- gallium niobium oxide (GaNbO4) [No. 82]: PBEsol calculated smallest direct gap 5.119 eV